First-principles data

Formula; Case; Functional; Remark; Result
clean Y2O3(111) surface of the bixbyite phase; ligand transfer O* + MoF6 → O-MoF5* + F*, which hands F to a top Y atom (originally bonded to 5 O), 1.94 nm² surface cell; HSE06-D3(BJ)//r²SCAN+rVV10; "not checked against measurements; a higher saddle may lie on the way; its electronic state is in doubt; the barrier may be largely the molecule's release from another site"; reverse activation energy 0.59 eV
AlN(10-10) facet whose top Al atoms each carry one OH and whose top N atoms each carry one H; etch step *Al + *NH + HCl(g) + H2O(g) → *Al-Cl + *NH-H + H2O(g) (HCl splitting its H-Cl bond over Al and NH, with H2O as the proton's relay), 0.93 nm² surface cell; rev-vdW-DF2//r²SCAN+rVV10; "not checked against measurements; a higher saddle may lie on the way; a lower path may exist; the saddle covers only a later part of the step; the saddle covers only part of the step; the surface is metastable, as it has a lower form"; backward barrier from the surface-bound products 0.13 eV
clean, OH-free siloxane surface of α-quartz SiO2(0001); reaction GaMe3 → GaMe2* + Me* (dissociative adsorption), 1.44 nm² supercell; RPBE//r²SCAN+rVV10; "r2SCAN+rVV10 missed its lab check on barriers; another bond may react more easily; may be largely strain"; reverse activation energy 0.14 eV
Ge(100)-(2×1) passivated with one Br per dimer atom (two per dimer); "etch step (*Ge)GeBr3 + F(g) → *Ge• + GeBr3F(g) (F• breaking the last Ge-Ge back bond; once the site has reacted with 2 Br2), 1.28 nm² surface cell"; HSE06-D3(BJ)//r²SCAN+rVV10 with a ωB97M-V cluster correction; "r2SCAN+rVV10 missed its lab check on barriers; includes the strain of a crowded layer; other bonds change too; semilocal DFT tends to lower or remove radicals' barriers"; "backward barrier from the adsorbed product state 5.00 eV; overall energy barrier, desorption included (largest energy rise from any state to any later state) 0.53 eV"
hydrogen-terminated silicon (111) with one Si-H bond per top-layer atom; etch step (*Si)3Si• + IF5(g) → (*Si)3SiF + IF4(g) (the dangling bond taking F from IF5), 1.15 nm² surface cell; RPBE//r²SCAN+rVV10; "r2SCAN+rVV10 missed its lab check on barriers; a state is metallic, and so sensitive to the k-mesh; semilocal DFT tends to lower or remove radicals' barriers"; "backward barrier from the surface-bound products 2.22 eV; overall activation energy (maximum energy rise from any state to any later state, desorption included) 0.25 eV"
Si0.5Ge0.5(100)-(2×1), with one F on each dimer atom; "etch step (*Si)SiF3 + *Ge-F → *Si-*Ge + SiF4(g), where the two that stay were already bonded before the step (SiF4 leaving, with a neighbour's F; once the site has reacted with 2 F2), at the Si that starts bonded to F at 1.56, F at 1.58, F at 1.60 and Si at 2.33 Å, whose 2.33 Å bond breaks, 1.22 nm² cell"; r²SCAN+rVV10; "this method missed its lab check on barriers; may include the relief of strain in an etched pit; one random arrangement of the alloy"; backward barrier from the surface-bound products 0.89 eV
an As dangling bond (backed by two Ga and one In) near the interface of Al2O3 on In0.5Ga0.5As(110); 1.0 Å into the In0.5Ga0.5As from interface 1, the upper (110) face of In0.5Ga0.5As against Al2O3, total charge 0, reaction: among the atoms of As• + HF, a step that breaks As-H and forms As-H; RPBE; "one path at one site in one model; a more direct path may be much lower; not checked against measurements"; reverse activation energy 2.03 eV
(001) surface of monoclinic HfO2, hydroxylated with 7.6 bridging OH per nm²; "reaction O-H* + O-AlMe2* → (O)2AlMe* + CH4 (later ligand exchange; following O-H* + AlMe3 → O-AlMe2* + CH4; the grafted Al is bonded to two O and one OH of the surface), 1.06 nm² supercell"; r²SCAN+rVV10; "this method missed its lab check on barriers; other bonds change too"; backward activation energy from the adsorbed product complex 1.79 eV
β-Si3N4(0001) with 6.0 NH2 and 6.0 NH per nm²; "reaction N-AlMe(OiPr)* + NH3 → N-Al(NH2)(OiPr)* + CH4 (co-reactant's ligand exchange; following N-H* + AlMe2(OiPr) → N-AlMe(OiPr)* + CH4; the grafted Al is bonded to one N and two NH2 of the surface), 1.50 nm² cell"; rev-vdW-DF2//r²SCAN+rVV10; "r2SCAN+rVV10 missed its lab check on barriers; a lower path may exist"; reverse activation barrier, largest minimum-to-saddle rise 1.89 eV
a regular Hf-O bond near the interface of HfO2 on GaAs(110); 1.8 Å into the amorphous HfO2 from interface 1, the upper (110) face of GaAs against HfO2, total charge 0, reaction: Hf-O + H2 → Hf-H + H-O; HISS; "one path at one site in one model; the products have a lower arrangement; not checked against measurements"; reverse activation energy 0.41 eV
regular germanium-germanium bond near the interface of GeO2 on Ge(001); 1.1 Å into the Ge from interface 1, total charge 0, reaction: Ge-Ge + HCl → Ge-Cl + H-Ge; RPBE; "one path at one site in one model; may include a change elsewhere in the stack; an end point may not be fully relaxed; the path dips below its end; not checked against measurements"; "reverse activation energy 0.51 eV; energy of reaction (final minus initial state) 1.20 eV"
bare anatase TiO2(001); "etch step *Ti + *OH + HCl(g) → *Ti-Cl + H2O(g) (HCl turning OH into H2O; once the site has reacted with 1 HCl), 1.28 nm² cell"; HSE06-D3(BJ)//r²SCAN+rVV10; "not checked against measurements; a higher saddle may lie on the way; a lower path may exist; a spin crossing wasn't calculated; other bonds change too; the path doesn't form the gaseous product; the saddle covers only a later part of the step; the saddle covers only part of the step; the surface is metastable, as it has a lower form"; backward barrier from the adsorbed product state 2.01 eV
a Si dangling bond (backed by two O and one Si) near the interface of SiO2 on Si(110); 1.4 Å into the amorphous SiO2 from interface 1, total charge 0, reaction: Si• + NH3 → Si-NH2 + H; LC-ωPBE; "one path at one site in one model; the bonds that change differ from those named; the released atom ends up bonded, not free; only one step of a longer route, starting from an intermediate; not checked against measurements"; reverse activation energy 0.55 eV
hydroxylated rutile SnO2(110) with 4.7 terminal OH and 4.7 bridging OH per nm²; reaction O-H* + SiMe3(NMe2) → O-SiMe3* + HNMe2 (first ligand exchange), 1.29 nm² surface cell; r²SCAN+rVV10; "this method missed its lab check on barriers; a barrierless path may exist; a higher saddle may lie on the way; a lower path may exist; sensitive to the slab's thickness; the saddle covers only a later part of the step; the saddle covers only part of the step"; backward barrier from the adsorbed products 0.80 eV
a Si dangling bond (backed by one Ge, one O and one Si) near the interface of HfO2/SiO2 on Si0.5Ge0.5(001) strained to Si; 0.4 Å into the Si0.5Ge0.5 from interface 4, the lower (001) face of Si0.5Ge0.5 against SiO2, total charge 0, reaction: Si-H + H′2 → Si-H′ + HH′; r²SCAN+rVV10; "one path at one site in one model; the products have a lower arrangement; the same calculation in HSE06 missed its lab check"; "reverse activation energy 1.64 eV; energy of reaction (final minus initial state) 0.68 eV"
otherwise H-covered 4H-SiC(000-1); reaction Cl* + H* → HCl(g) (recombinative desorption) at two neighbouring top atoms (C-Cl and C-H), 0.98 nm² surface cell; RPBE//r²SCAN+rVV10; "r2SCAN+rVV10 missed its lab check on barriers; its electronic state is in doubt; the saddle may be that of another motion"; reverse activation barrier, largest minimum-to-saddle rise 0.03 eV
pristine monoclinic ZrO2(-111); "etch step *ZrBr + HBr(g) → *ZrBr-Br + H (on 1 O), where Br is shared with Zr (HBr splitting its H-Br bond; once the site has reacted with 1 HBr), 1.33 nm² surface cell"; HSE06-D3(BJ)//r²SCAN+rVV10; "not checked against measurements; a barrierless path may exist; a higher saddle may lie on the way; other bonds change too; the product isn't quite the equation's; the saddle covers only a later part of the step; the saddle covers only part of the step"; Ea,reverse relative to an intermediate 0.79 eV
In dangling bond (backed by two As and two O) near the Al2O3/In-terminated InAs(001) interface; 1.0 Å into the InAs from interface 1, the upper cation-terminated (001) face of InAs against Al2O3, total charge +1, reaction: In-H + H on an anion → bare In + H2; HSE06 hybrid DFT; "one path at one site in one model; may include a change elsewhere in the stack; not checked against measurements"; reverse activation energy 1.02 eV
Si dangling bond back-bonded to three O atoms near the interface of SiO2 on Si0.75Ge0.25(001) strained to Si; 3.6 Å into the amorphous SiO2 from interface 2, total charge 0, reaction: Si• + H2O → Si-OH + H; RPBE; "one path at one site in one model; the bonds that change differ from those named; the released atom ends up bonded, not free; more than one step, with one saddle converged; not checked against measurements"; reverse activation energy 1.71 eV
bare Co(0001); etch step CH3Cl(g) → CH3 (on 3 Co) + Cl (on 3 Co) (CH3Cl breaking its C-Cl bond), 0.84 nm² cell; r²SCAN+rVV10; "not checked against measurements; a higher saddle may lie on the way; the saddle covers only a later part of the step; the saddle covers only part of the step; the saddle may be that of another motion"; reverse activation energy 0.36 eV
an O vacancy near the interface of SiO2 on the polar faces of Al0.25Ga0.75N; 1.4 Å into the amorphous SiO2 from interface 1, the metal face, (0001), of Al0.25Ga0.75N against SiO2, total charge +1, reaction: H in the O vacancy → the vacancy + H on a nearby anion; r2SCAN meta-GGA; "one path at one site in one model; the products have a lower arrangement; not checked against measurements"; "reverse activation energy 1.68 eV; energy of reaction (final minus initial state) 1.22 eV"
α-Al2O3(0001) hydroxylated to 15.3 bridging OH/nm²; "reaction O-H* + O-Ge(OH)3* → (O)2Ge(OH)2* + H2O (condensation; following O-H* + GeCl4 → O-GeCl3* + HCl and then O-GeCl3* + H2O → O-GeCl2(OH)* + HCl and then O-GeCl2(OH)* + H2O → O-GeCl(OH)2* + HCl and then O-GeCl(OH)2* + H2O → O-Ge(OH)3* + HCl; the grafted Ge is bonded to one O and two OH of the surface), 1.37 nm² supercell"; HSE06-D3(BJ)//r²SCAN+rVV10; not checked against measurements; backward activation energy from the adsorbed product complex 0.64 eV
otherwise adsorbate-free Al0.5Ga0.5N(10-10) surface; "reaction NH3(g) + CH3* → NH2* + CH4(g) (exchange with a surface group; the molecule's H atom bonds to the surface group's C atom, and the rest of the molecule stays on the surface) at a surface Ga atom, H on an adjacent N, 1.27 nm² surface cell"; ωB97M-V//r²SCAN+rVV10; "not checked against measurements; a higher saddle may lie on the way; one random arrangement of the alloy; the barrier may be largely the molecule's release from another site; the saddle covers only a later part of the step; the saddle covers only part of the step"; backward barrier from the adsorbed products 0.76 eV
nitrogen vacancy near the interface of (0001)-oriented GaN with HfO2; 1.5 Å into the GaN from interface 1, the Ga face, (0001), of GaN against HfO2, total charge +1, reaction: the N vacancy + H2 → 2 H on its cations; r2SCAN meta-GGA; "one path at one site in one model; a doubtful saddle; may include a change elsewhere in the stack; no saddle lies above both ends; more than one step, with one saddle converged; the path dips below its end; not checked against measurements"; reverse activation energy 2.01 eV
RuAl(110) with 1.0 Cl per nm² on its terrace; etch step *Ru + *Cl → RuCl(g) (the Ru is an adatom, and takes Cl from the terrace), 1.00 nm² surface cell; r²SCAN+rVV10; "not checked against measurements; its electronic state is in doubt; r2SCAN+rVV10's magnetism here may be an artefact"; backward barrier from the adsorbed product state 0.48 eV
a regular Hf-O bond near the interface of amorphous HfO2 on amorphous SiO2 (model 2); 0.9 Å into the amorphous HfO2 from interface 1, total charge 0, reaction: among the atoms of Hf-O + H2, a step that breaks Hf-O and H-H and forms Hf-O, Hf-H, Hf-O and O-H; r²SCAN+rVV10; "one path at one site in one model; a more direct path may be much lower; may include a change elsewhere in the stack; the end differs between HSE06 and r2SCAN; not checked against measurements"; reverse activation energy 0.15 eV
near-interfacial V_O center in the SiO2 (amorphous)/β-Ga2O3(-201) stack; 5.1 Å into the amorphous SiO2 from interface 1, total charge 0, reaction: Si-Si + H2 → Si-H + H-Si; HSE06 hybrid DFT; "one path at one site in one model; not checked against measurements"; reverse activation energy 2.61 eV
otherwise bare GaP(110) surface; reaction H* + H* → H2(g) (recombinative desorption) at two top atoms that face each other across a trough (Ga-H and P-H), 1.25 nm² supercell; RPBE//r²SCAN+rVV10; "r2SCAN+rVV10 missed its lab check on barriers; a state may be no true minimum"; backward activation energy from the adsorbed product complex 0.81 eV
clean tungsten (110) surface; reaction MoO2Cl2 → MoOCl2* + O* (dissociative adsorption), 1.13 nm² surface cell; RPBE//r²SCAN+rVV10; "r2SCAN+rVV10 missed its lab check on barriers; a barrierless path may exist; a higher saddle may lie on the way; a lower path may exist; a structure isn't fully relaxed; the saddle covers only a later part of the step; the saddle covers only part of the step"; reverse activation energy 0.16 eV
hydroxylated hexagonal La2O3(0001), with 10.0 OH per nm²; reaction OH* + NH3 → NH2* + H2O (surface group's replacement), 1.20 nm² cell; RPBE//r²SCAN+rVV10; "not checked against measurements; a higher saddle may lie on the way; a lower path may exist; the product isn't quite the equation's; the saddle covers only a later part of the step; the saddle covers only part of the step"; backward barrier from the adsorbed products 0.02 eV
regular Si–O bond near the interface between amorphous SiO2 and amorphous Al2O3 on top of it; 0.4 Å into the amorphous Al2O3 from interface 1, total charge 0, reaction: Si-O + H2O → Si-OH + H-O; HISS; "one path at one site in one model; not checked against measurements"; reverse activation energy 1.94 eV
fluorinated bixbyite In2O3(111), with 3.4 F per nm²; ligand transfer F* + Ga(NMe2)3 → NMe2* + GaF(NMe2)2, which hands NMe2 to a top In atom (originally bonded to 3 O and 3 F), 1.78 nm² cell; RPBE//r²SCAN+rVV10; "r2SCAN+rVV10 missed its lab check on barriers; a higher saddle may lie on the way; its electronic state is in doubt"; backward barrier from the adsorbed product state 0.65 eV